First-principles data

Cu3Ni3Sn2 [Fmmm, no. 69] ((100) in-plane biaxial strain of +3%, no out-of-plane cell relaxation) was studied in DFT-PBEsol, where its frequency of the lowest Γ-point optical mode (negative values denote imaginary frequencies) equals 40.12 1/cm.

FePdPt2 [P4/mmm, no. 123] (+0.75% strain applied along the [110] axis) was studied in EAM (force field), where its frequency of the lowest Γ-point optical mode (negative values denote imaginary frequencies) equals 111.2 1/cm.

BaZnAg3 [I4mm, no. 107] was studied in HISS, where its frequency of the lowest Γ-point optical mode (negative values denote imaginary frequencies) equals 25.94 1/cm.

ordered ZnS0.25Se0.75 [P3m1, no. 156] (at p = 4.5 GPa) was studied in DFT-r2SCAN, where its frequency of the lowest Γ-point optical mode (negative values denote imaginary frequencies) equals 42.16 1/cm.